Within HSE06 ΔSCF, a Si atom (bonded to 2 O at 1.60 to 1.90 Å, 1 C at 1.90 Å and 1 Si at 2.44 Å; 1.6 Å from the defect's centre; 0.6 Å into the amorphous SiO2 from the interface) at an O vacancy with added H (charge +1; 0.7 Å into the amorphous SiO2 from the interface) in a stack of SiO2 on 4H-SiC(11-20) (remark: atoms' shifts narrowly missed their lab check; one small model of the interface; the passivant doesn't stay bonded at the defect; the frozen core made Si's shifts 12% too large in test molecules; includes this model's interface dipole) is found to have a Si 2p binding energy shift with respect to the average in the interior of defect-free 4H-SiC of 2.15 eV.

Within r2SCAN ΔSCF on HSE06 geometries, a Si atom (bonded to 1 H at 1.50 Å, 2 O at 1.64 Å and 1 Si at 2.28 Å; bonded to the added H; 0.5 Å into the amorphous SiO2 from the interface) at interstitial H (charge 0; spin moment 1 μB; 0.1 Å into the Si from the interface) in a stack of structural model 2 of SiO2 on (001)-oriented Si (remark: atoms' shifts narrowly missed their lab check; one small model of the interface; the mean of any spin-split line; the frozen core made Si's shifts 12% too large in test molecules) is found to have a Si 2p core-level shift relative to the same atom in the defect-free structure of -0.07 eV.

Within r2SCAN ΔSCF on HSE06 geometries, a Si atom (bonded to 1 F at 1.59 Å, 1 O at 1.63 Å and 2 Si at 2.32 to 2.33 Å; bonded to the added F; 0.6 Å into the Si from the Si/SiO2 interface at the channel's lower face) at a Si dangling bond (backed by two Si and one O) with added F (charge 0; at the Si/SiO2 interface at the channel's lower face) in a stack of HfO2/SiO2 on Si(001) (model 2) (remark: atoms' shifts narrowly missed their lab check; one small model of the interface; the frozen core made Si's shifts 12% too large in test molecules) is found to have a BE(Si 2p) − mean BE(Si 2p inside defect-free Si) of 1.82 eV.

Within PBEsol ΔSCF on HSE06 geometries, a Si atom (bonded to 1 H at 1.48 Å and 4 O at 1.67 to 1.76 Å; bonded to the added H; 4.7 Å into the amorphous SiO2 from the interface) at interstitial H (charge -1; 4.7 Å into the amorphous SiO2 from the interface) in a stack of monoclinic HfO2(001)/amorphous SiO2 stack (remark: atoms' shifts narrowly missed their lab check; one small model of the interface; the frozen core made Si's shifts 12% too large in test molecules) is found to have a Si 2p core-level shift relative to the same atom in the defect-free structure of -2.13 eV, a Si 2p ΔBE, initial-state part (with defect minus without, same atom) of -1.87 eV and a contribution of final-state screening to the silicon 2p XPS shift compared with the same atom without the defect of -0.26 eV.